hexagonal diamond Si, -0.75% biaxial strain in the (0001) plane
functional: GW (G₀W₀@LDA)
theoretical band gap E_g: 1.0 eV
experimental value: unstrained Si (4H, P63/mmc): optical gap = 1.2 eV (single crystal)

Cd4SnSTe4 (R3m), on the lattice of SnGe4STe4
functional: DFT-LDA
theoretical band gap E_g: 0.0 eV

PbAg2O2 (C2/c), -1.5% biaxial strain in the (001) plane
functional: GGA-PBE
theoretical band gap E_g: 1.3 eV

Zn2Mg3O5 (R-3m)
functional: B3LYP+D3(BJ)-ATM
theoretical band gap E_g: 4.4 eV

NbTaN2 (P-6m2), +3% biaxial strain in the (0001) plane, other dimensions held
functional: GGA-PBE
theoretical band gap E_g: 0.0 eV

SnSi3 (R3m), on the lattice of GeSi3
functional: r²SCAN
theoretical band gap E_g: 0.0 eV

Th2N2S (I4/mmm)
functional: GGA-PBEsol
theoretical band gap E_g: 1.8 eV

BAl2P3 (P3m1)
functional: DFT-LDA
theoretical band gap E_g: 0.8 eV

Hf2PtS4Se2 (P-3m1)
functional: GW (G₀W₀@PBE)
theoretical band gap E_g: 1.2 eV

WSeTe (P3m1)
functional: rev-vdW-DF2
theoretical band gap E_g: 0.0 eV

Ta2I (C2/m)
functional: LAK
theoretical band gap E_g: 0.0 eV

SnK4O4 (P-43m)
functional: HSE06@PBE
theoretical band gap E_g: 4.3 eV